First-principles data

Task: estimate the PBEsol result for ordered Hf<sub>0.5</sub>Zr<sub>0.5</sub>C in Imma.
Answer: formation energy from the elements -1.0 eV atom⁻¹

Task: estimate the r2SCAN result for C<sub>2</sub>HfN<sub>3</sub>Ti<sub>4</sub> in R3m.
Answer: formation energy from the elements -1.6 eV atom⁻¹

Task: estimate the MACE-MPA-0 (machine-learned potential) result for AgSb<sub>2</sub> in P2<sub>1</sub>/c.
Answer: formation energy from the elements 0.1 eV atom⁻¹

Task: estimate the LDA result for CuO<sub>4</sub>Sn<sub>2</sub>Zn in P4mm (remark: doubtful: it includes the strain energy of another functional's geometry).
Answer: formation energy from the elements -1.2 eV atom⁻¹

Task: estimate the PBE result for AgNbO<sub>3</sub> in Fd-3m.
Answer: formation energy from the elements -1.8 eV atom⁻¹

Q: What does PBEsol give for NaKMnF4 in I4mm?
A: The formation energy from the elements is -2.5 eV atom⁻¹.

Task: estimate the WC result for Au<sub>2</sub>S in Pn-3m.
Answer: formation energy from the elements 0.1 eV atom⁻¹

Q: What does PBE give for ordered CuAl<sub>0.5</sub>Ga<sub>0.5</sub>O<sub>2</sub> in P-3m1?
A: The formation energy from the elements is -1.7 eV atom⁻¹.

Q: What does PET-OMat-S (machine-learned potential) give for Co6PdNi in Pm?
A: The formation energy from the elements is 0.0 eV atom⁻¹.

Experiment gives NbSi2 (P6422) a formation enthalpy of -32.1 kcal/mol (298 K).
Task: estimate the r2SCAN+rVV10 result for hexagonal NbSi<sub>2</sub> (remark: doubtful: it includes the strain energy of another functional's geometry).
Answer: formation energy from the elements -0.5 eV atom⁻¹

Q: What does PET-OMat-S (machine-learned potential) give for CoNi3 in R-3m?
A: The formation energy from the elements is 0.0 eV atom⁻¹.

Task: estimate the PET-OMat-S (machine-learned potential) result for BiGa<sub>2</sub>In<sub>2</sub>P<sub>3</sub> in Cm.
Answer: formation energy from the elements -0.2 eV atom⁻¹

Q: What does LDA give for ReWSe2Te2 in P-6m2 (remark: doubtful: it includes the strain energy of another functional's geometry)?
A: The formation energy from the elements is -0.1 eV atom⁻¹.

Task: estimate the PET-MAD-S 1.6+D3(BJ) (machine-learned potential) result for ordered Hf<sub>0.75</sub>Ti<sub>0.25</sub>SSe in P3m1.
Answer: formation energy from the elements -1.6 eV atom⁻¹

Q: What does PBE give for Bi<sub>2</sub>CTe in Cm?
A: The formation energy from the elements is 0.8 eV atom⁻¹.

Q: What does PBEsol give for ordered Zr<sub>0.5</sub>Ti<sub>0.5</sub>SnTe<sub>4</sub> in P2/m (remark: doubtful: it includes the strain energy of another functional's geometry)?
A: The formation energy from the elements is -0.4 eV atom⁻¹.

Task: estimate the LDA result for Ag<sub>2</sub>Br<sub>6</sub>Sn in Fm-3m.
Answer: formation energy from the elements -0.5 eV atom⁻¹

Q: What does LDA give for PbMgSSe in R3m (remark: doubtful: it includes the strain energy of another functional's geometry)?
A: The formation energy from the elements is -0.8 eV atom⁻¹.

Task: estimate the r2SCAN result for Ge<sub>2</sub>SbScTe<sub>5</sub> in P3m1 (remark: doubtful: it includes the strain energy of another functional's geometry).
Answer: formation energy from the elements -0.4 eV atom⁻¹

Task: estimate the MACE-MPA-0 (machine-learned potential) result for In3GaN3Sb in Pmm2.
Answer: formation energy from the elements 0.1 eV atom⁻¹

Q: What does r2SCAN give for CsRbPdBr5F in Imm2?
A: The formation energy from the elements is -1.4 eV atom⁻¹.

Task: estimate the PBE result for BaRu<sub>2</sub>SSb<sub>2</sub> in P4/mmm (remark: doubtful: it includes the strain energy of another functional's geometry).
Answer: formation energy from the elements -0.3 eV atom⁻¹

Task: estimate the r2SCAN result for aphthitalite (K<sub>1.5</sub>Na<sub>0.5</sub>SO<sub>4</sub>).
Answer: formation energy from the elements -2.0 eV atom⁻¹

Q: What does LAK give for BiNaO<sub>3</sub> in C2/m (remark: doubtful: it includes the strain energy of another functional's geometry)?
A: The formation energy from the elements is -1.3 eV atom⁻¹.